crystal; symmetry; case; experimental value; functional; remark; conduction-band effective mass [m₀]
YBr3; P63/m, #176; on the lattice of CeBr3; -; MS0; -; 1.56
quartz (SiO2); P3221, #154; +1.5% shear strain between [0001] and [11-20]; SiO2 (amorphous): electron mass 0.5 m_e (film, tunnelling effective mass, thermally grown thin oxide, Fowler-Nordheim tunnelling); MVS; doubtful: the differences between the cells may be largely numerical noise or rounding; 0.51
Zn2HgCdS3Se; Cm, #8; -; -; DFT (PBEsol); -; 0.09
Se2S; P1, #1; -3.6% biaxial strain in the (001) plane, other dimensions held; -; r2SCAN+rVV10; -; 0.31
Pb3SnMgTe5; R3m; -3% uniaxial strain along [11-20], other dimensions held; -; DFT-LDA; -; 0.14
I2Br; C2, #5; -; -; PBEsol+D3(BJ); -; 0.72
Cd2Zn2S2SeTe; Aem2, #39; -; -; DFT (PBEsol); -; 0.09
CH3GeNO; Pnma, #62; -; -; DFT (PBEsol); -; 1.05
MgGeS3; C2/c, #15; -; -; SCAN; -; 0.37
AlBN2; P-4m2, #115; +1.5% biaxial strain in the (110) plane; -; DFT (PBEsol); -; 0.42
AlGa4InN6; Pmm2, #25; -; -; DFT (PBEsol); -; 0.16
C6H6BrN; P21/m, #11; at 6 GPa; -; MS1; -; 2.54
CaS2; Pna21; -; -; OFR2; -; 0.74
InSbF6; R-3, #148; -; -; mBEEF; -; 0.86
Pb2MgSTeSe; Cm; -; -; DFT (PBEsol); doubtful; 0.25
AlNa2H5; P4/mmm, #123; +2.4% biaxial strain in the (110) plane; -; EV93; -; 0.48
Sr3BaO3; Imm2, #44; -0.5% biaxial strain in the (001) plane; -; PBEsol+D3(BJ); doubtful; 0.26
β-GaAgO2; -; -; -; DFT (r2SCAN); -; 0.23
Ga3Fe; P42/mnm, #136; +2.25% shear strain between [100] and [001]; -; DFT (r2SCAN); -; 0.95
Zn3Cd3SSe5; P3m1, #156; -; -; M06-SX; -; 0.13
Y2S2Se; C2; -; -; DFT (r2SCAN); -; 0.48
CuRbF6; R-3, #148; -; -; DFT-LDA; doubtful; 5.07
MgLi2I4; Cmmm, #65; -; -; TM; -; 0.43
Sr2SiS4; P21/m, #11; -; -; optB88-vdW; -; 0.93